{"formula": "AlN(0001) with three of every four top Al atoms bonded to NH2 and the fourth to NH3", "case": "recoil ejection of NH3 from the surface, single trajectory, recoil energy 2.618 eV, whole NH3 group kicked along the outward surface normal, 1 N–Al bond to the surface, group's N atom 0.61 Å below the topmost atom, 1.00 nm² cell, 0 K", "xc": "r2SCAN molecular dynamics", "remark": "may be off, as the trajectory didn't conserve energy well", "backward pull on the NH3 unit 10.3 fs into the trajectory [eV/Å]": 1.98, "backward pull on the NH3 unit 23.8 fs into the trajectory [eV/Å]": 1.31, "backward pull on the NH3 unit 40.3 fs into the trajectory [eV/Å]": 0.54, "backward pull on the NH3 unit 64.3 fs into the trajectory [eV/Å]": 0.16, "backward pull on the NH3 unit 89.8 fs into the trajectory [eV/Å]": 0.16, "backward pull on the NH3 unit 119.8 fs into the trajectory [eV/Å]": 0.10}